Simulation summary

## ZrAl23GdSi5O48 (space group Pm)
DFT (r2SCAN) results
density: 3.87 g/cm³
energy above competing phases: 99 meV/atom
cohesive energy: 6.43 eV/atom

## Ta6AlBi (space group P4mm)
DFT (PBEsol) results
density: 14.30 g/cm³
energy above competing phases: 50 meV/atom
states at Fermi level: 0.66 per eV per atom

## Ta4Cu2O11 (space group C2/c)
DFT (r2SCAN) results
density: 8.18 g/cm³
energy above competing phases: 34 meV/atom
cohesive energy: 6.77 eV/atom

## alpha-ThSi2-type CaSi2
DFT (r2SCAN) results
density: 2.61 g/cm³
energy above competing phases: 24 meV/atom
cohesive energy: 4.21 eV/atom
states at Fermi level: 0.25 per eV per atom
expt.: density 2.58 g/cm³ (α-ThSi2 type, high-pressure high-temperature synthesised form, X-ray diffraction)